## SbOCl₂ (Cm)
r²SCAN+D3 results
indirect-exciton binding energy Eb with phonon screening included: 0.0497 eV
EB of the lowest-lying exciton with ionic screening included: 0.0497 eV
phonon-screened radius of the lowest exciton: 9.0 angstrom
proportion of the lowest exciton's binding energy removed by lattice screening, whether it is direct or indirect: 71 %
upper phonon energy cutoff capturing nine-tenths of the lattice contribution to screening: 40 meV